Computed values

tetragonal (P42/nmc) HfO2 with Ti on 6.25% of the cation sites (clamped to the polar phase's (111) plane at -2% biaxial strain, in its own lowest orientation, one quasi-random Hf30Ti2O64 cell) was studied in PBEsol (remark: the same calculation in r2SCAN+rVV10 missed its lab check; the tetragonal cell is distorted, and is tetragonal only on average), where its total energy difference with respect to the Pca2_1 ferroelectric film equals 14.0 meV per formula unit.
Al/Nb co-substituted HfO2 (monoclinic, P21/c) with cation fractions of 6.25% and 6.25%, respectively (-2% biaxial strain relative to the polar phase's (001) plane, lowest-energy orientation for this phase, one Hf28Al2Nb2O64 SQS cell) was studied in PBEsol (remark: not checked against measurements), where its total energy difference with respect to the Pca2_1 ferroelectric film equals -53.8 meV per formula unit.
Within LDA, antipolar o-Hf0.5Zr0.5O2 (Pbca) with 6.25% of cation sites occupied by La and 6.25% by Ta (0% biaxial strain relative to the polar phase's (001) plane, lowest-energy orientation for this phase, one Hf14Zr14La2Ta2O64 SQS cell) (remark: not checked against measurements) is found to have a total energy difference with respect to the Pca2_1 ferroelectric film of -14.4 meV per formula unit.
Ce-doped tetragonal ZrO2 (P42/nmc) with 12.5% of the cation sites substituted (0% biaxial strain relative to the polar phase's (001) plane, lowest-energy orientation for this phase, one Zr28Ce4O64 SQS cell) was studied in LDA (remark: the same calculation in r2SCAN+rVV10 missed its lab check), where its total energy difference with respect to the Pca2_1 ferroelectric film equals -2.4 meV per formula unit.
Within HSE06 on r²SCAN+rVV10 geometries, La-doped orthorhombic Pbcn HfO2 with 6.25% of cation sites doped and charge-compensating O vacancies on 1.56% of O sites (-2% biaxial strain relative to the polar phase's (001) plane, lowest-energy orientation for this phase, one Hf30La2O63 SQS cell) (remark: not checked against measurements) is found to have a total energy difference with respect to the Pca2_1 ferroelectric film of -21.0 meV per formula unit.
monoclinic (P21/c) HfO2 with Ce on 12.5% of the cation sites (clamped to the polar phase's (111) plane at 0% biaxial strain, in its own lowest orientation, one quasi-random Hf28Ce4O64 cell) was studied in PBEsol (remark: not checked against measurements; the monoclinic phase is strongly distorted), where its total energy difference with respect to the Pca2_1 ferroelectric film equals 36.1 meV per formula unit.
Within LDA, polar orthorhombic Hf0.5Zr0.5O2 (space group 29) with cation-site La at 12.5% and compensating O vacancies on 3.12% of the O sublattice (0% biaxial strain relative to the polar phase's (001) plane, lowest-energy orientation for this phase, one Hf14Zr14La4O62 SQS cell) (remark: not checked against measurements) is found to have a total energy difference with respect to the Pca2_1 ferroelectric film of 0.0 meV per formula unit.
Within LDA, orthorhombic antipolar HfO2 (space group No. 61, Pbca) containing titanium on 12.5% of its cation sites (0% biaxial strain relative to the polar phase's (001) plane, lowest-energy orientation for this phase, one Hf28Ti4O64 SQS cell) (remark: not checked against measurements) is found to have a total energy difference with respect to the Pca2_1 ferroelectric film of -14.0 meV per formula unit.
Within HSE06 on r²SCAN+rVV10 geometries, antipolar o-Hf0.5Zr0.5O2 (Pbca) with 6.25% of cation sites occupied by Y and 6.25% by Ta (+2% biaxial strain relative to the polar phase's (001) plane, lowest-energy orientation for this phase, one Hf14Zr14Y2Ta2O64 SQS cell) (remark: not checked against measurements) is found to have a total energy difference with respect to the Pca2_1 ferroelectric film of -9.7 meV per formula unit.
tetragonal (P42/nmc) Hf0.5Zr0.5O2 with Ba on 6.25% of the cation sites and compensating vacancies on 3.12% of the O sites (clamped to the polar phase's (111) plane at +2% biaxial strain, in its own lowest orientation, one quasi-random Hf15Zr15Ba2O62 cell) was studied in LDA (remark: the same calculation in r2SCAN+rVV10 missed its lab check; the polar phase is strongly distorted; the tetragonal cell is distorted, and is tetragonal only on average), where its total energy difference with respect to the Pca2_1 ferroelectric film equals 6.1 meV per formula unit.
Within HSE06 on r²SCAN+rVV10 geometries, polar orthorhombic HfO2 (space group 29) with cation-site Gd at 6.25% and compensating O vacancies on 1.56% of the O sublattice (-3% biaxial strain relative to the polar phase's (111) plane, lowest-energy orientation for this phase, one Hf30Gd2O63 SQS cell) (remark: not checked against measurements) is found to have a total energy difference with respect to the Pca2_1 ferroelectric film of -7.1 meV per formula unit.
Within LDA, polar orthorhombic HfO2 (space group 29) with cation-site Ca at 6.25% and compensating O vacancies on 3.12% of the O sublattice (0% biaxial strain relative to the polar phase's (001) plane, lowest-energy orientation for this phase, one Hf30Ca2O62 SQS cell) (remark: not checked against measurements) is found to have a total energy difference with respect to the Pca2_1 ferroelectric film of 0.0 meV per formula unit.
tetragonal (P42/nmc) Hf0.5Zr0.5O2 with Sc on 12.5% of the cation sites and compensating vacancies on 3.12% of the O sites (clamped to the polar phase's (001) plane at -2% biaxial strain, in its own lowest orientation, one quasi-random Hf14Zr14Sc4O62 cell) was studied in HSE06 on r²SCAN+rVV10 geometries (remark: the same calculation in r2SCAN+rVV10 missed its lab check; the polar phase is strongly distorted), where its total energy difference with respect to the Pca2_1 ferroelectric film equals -7.0 meV per formula unit.
Within LDA, HfO2 in the tetragonal P42/nmc structure with Be replacing 3.12% of the cations, charge-balanced by vacancies on 1.56% of the O sites (0% biaxial strain relative to the polar phase's (111) plane, lowest-energy orientation for this phase, one Hf31BeO63 SQS cell) (remark: the same calculation in r2SCAN+rVV10 missed its lab check; the tetragonal cell is distorted, and is tetragonal only on average) is found to have a total energy difference with respect to the Pca2_1 ferroelectric film of 20.6 meV per formula unit.
vacancy-compensated Sr-doped Hf0.5Zr0.5O2 (monoclinic, P21/c) with 3.12% Sr on cation sites and 1.56% vacancies on O sites (+2% biaxial strain relative to the polar phase's (111) plane, lowest-energy orientation for this phase, one Zr16Hf15SrO63 SQS cell) was studied in PBEsol (remark: not checked against measurements), where its total energy difference with respect to the Pca2_1 ferroelectric film equals -12.1 meV per formula unit.
antipolar orthorhombic (Pbca) Hf0.5Zr0.5O2 doped with 3.12 cat.% Be, charge-compensated by oxygen vacancies on 1.56% of the O sites (+2% biaxial strain relative to the polar phase's (111) plane, lowest-energy orientation for this phase, one Zr16Hf15BeO63 SQS cell) was studied in PBEsol (remark: not checked against measurements), where its total energy difference with respect to the Pca2_1 ferroelectric film equals 10.6 meV per formula unit.
Within r2SCAN, monoclinic (P21/c) ZrO2 with La on 6.25% of the cation sites and compensating vacancies on 1.56% of the O sites (clamped to the polar phase's (001) plane at +2% biaxial strain, in its own lowest orientation, one quasi-random Zr30La2O63 cell) (remark: not checked against measurements) is found to have a total energy difference with respect to the Pca2_1 ferroelectric film of -49.6 meV per formula unit.
Within r2SCAN, antipolar orthorhombic (Pbca) HfO2 doped with 12.5 cat.% Y, charge-compensated by oxygen vacancies on 3.12% of the O sites (0% biaxial strain relative to the polar phase's (001) plane, lowest-energy orientation for this phase, one Hf28Y4O62 SQS cell) (remark: not checked against measurements) is found to have a total energy difference with respect to the Pca2_1 ferroelectric film of -2.4 meV per formula unit.
polar orthorhombic (Pca21) HfO2 with uncompensated vacancies on 3.12% of the O sites (clamped to the polar phase's (001) plane at -2% biaxial strain, in its own lowest orientation, Hf32O62 cell) was studied in r2SCAN (remark: not checked against measurements), where its total energy difference with respect to the Pca2_1 ferroelectric film equals -19.8 meV per formula unit.
Within HSE06 on r²SCAN+rVV10 geometries, ZrO2 in the tetragonal P42/nmc structure with Ba replacing 6.25% of the cations, charge-balanced by vacancies on 3.12% of the O sites (-2% biaxial strain relative to the polar phase's (001) plane, lowest-energy orientation for this phase, one Zr30Ba2O62 SQS cell) (remark: the same calculation in r2SCAN+rVV10 missed its lab check; the tetragonal cell is distorted, and is tetragonal only on average) is found to have a total energy difference with respect to the Pca2_1 ferroelectric film of -9.7 meV per formula unit.
Within r²SCAN+rVV10, antipolar orthorhombic (Pbca) Hf0.5Zr0.5O2 doped with 6.25 cat.% Lu, charge-compensated by oxygen vacancies on 1.56% of the O sites (0% biaxial strain relative to the polar phase's (111) plane, lowest-energy orientation for this phase, one Hf15Zr15Lu2O63 SQS cell) (remark: not checked against measurements) is found to have a total energy difference with respect to the Pca2_1 ferroelectric film of -13.5 meV per formula unit.
Within r2SCAN, polar orthorhombic (Pca21) Hf0.5Zr0.5O2 with Ba on 3.12% of the cation sites and compensating vacancies on 1.56% of the O sites (clamped to the polar phase's (001) plane at -1% biaxial strain, in its own lowest orientation, one quasi-random Zr16Hf15BaO63 cell) (remark: not checked against measurements) is found to have a total energy difference with respect to the Pca2_1 ferroelectric film of 0.0 meV per formula unit.
polar orthorhombic ZrO2 (space group 29) with cation-site Er at 6.25% and compensating O vacancies on 1.56% of the O sublattice (+2% biaxial strain relative to the polar phase's (111) plane, lowest-energy orientation for this phase, one Zr30Er2O63 SQS cell) was studied in PBEsol (remark: not checked against measurements), where its total energy difference with respect to the Pca2_1 ferroelectric film equals 0.0 meV per formula unit.
Within HSE06 on r²SCAN+rVV10 geometries, polar orthorhombic Hf0.5Zr0.5O2 (space group 29) with cation-site Er at 6.25% and compensating O vacancies on 1.56% of the O sublattice (-2% biaxial strain relative to the polar phase's (111) plane, lowest-energy orientation for this phase, one Hf15Zr15Er2O63 SQS cell) (remark: not checked against measurements) is found to have a total energy difference with respect to the Pca2_1 ferroelectric film of -0.7 meV per formula unit.
Within PBEsol, P21/c HfO2 (epitaxially strained to the (101) plane of the polar phase at +3% biaxial strain, in its own lowest-energy orientation) (remark: not checked against measurements) is found to have a total energy difference with respect to the Pca2_1 ferroelectric film of -62.1 meV per formula unit.
Within r²SCAN+rVV10, o-HfO2 (Pca2₁, polar) with 1.56% of O sites vacant and uncompensated (in-plane lattice fixed to that of the (001)-oriented polar phase under 0% biaxial strain, own lowest-energy orientation, Hf32O63 supercell) (remark: not checked against measurements) is found to have a total energy difference with respect to the Pca2_1 ferroelectric film of 0.0 meV per formula unit.
Within PBEsol, orthorhombic antipolar ZrO2 (space group No. 61, Pbca) containing cerium on 6.25% of its cation sites (+1% biaxial strain relative to the polar phase's (111) plane, lowest-energy orientation for this phase, one Zr30Ce2O64 SQS cell) (remark: not checked against measurements) is found to have a total energy difference with respect to the Pca2_1 ferroelectric film of -4.7 meV per formula unit.
Within HSE06 on r²SCAN+rVV10 geometries, antipolar orthorhombic (Pbca) HfO2 with La on 6.25% of the cation sites and Ta on 6.25% of the cation sites (clamped to the polar phase's (001) plane at -2% biaxial strain, in its own lowest orientation, one quasi-random Hf28La2Ta2O64 cell) (remark: not checked against measurements) is found to have a total energy difference with respect to the Pca2_1 ferroelectric film of -50.7 meV per formula unit.
Within r2SCAN, tetragonal (P42/nmc) ZrO2 with uncompensated O vacancies on 3.12% of the O sites (in-plane lattice fixed to that of the (111)-oriented polar phase under +2% biaxial strain, own lowest-energy orientation, Zr32O62 supercell) (remark: the same calculation in r2SCAN+rVV10 missed its lab check) is found to have a total energy difference with respect to the Pca2_1 ferroelectric film of 14.8 meV per formula unit.
Within r²SCAN+rVV10, vacancy-compensated Lu-doped HfO2 (monoclinic, P21/c) with 6.25% Lu on cation sites and 1.56% vacancies on O sites (+2% biaxial strain relative to the polar phase's (111) plane, lowest-energy orientation for this phase, one Hf30Lu2O63 SQS cell) (remark: not checked against measurements) is found to have a total energy difference with respect to the Pca2_1 ferroelectric film of -9.6 meV per formula unit.
Within r²SCAN+rVV10, HfO2 in the tetragonal P42/nmc structure with Y replacing 6.25% of the cations, charge-balanced by vacancies on 1.56% of the O sites (+1% biaxial strain relative to the polar phase's (001) plane, lowest-energy orientation for this phase, one Hf30Y2O63 SQS cell) (remark: this method missed its lab check; the tetragonal cell is distorted, and is tetragonal only on average) is found to have a total energy difference with respect to the Pca2_1 ferroelectric film of 38.2 meV per formula unit.
Within PBEsol, Pca2₁ HfO2 with 6.25% Sn on the cation sites (+2% biaxial strain relative to the polar phase's (111) plane, lowest-energy orientation for this phase, one Hf30Sn2O64 SQS cell) (remark: not checked against measurements) is found to have a total energy difference with respect to the Pca2_1 ferroelectric film of 0.0 meV per formula unit.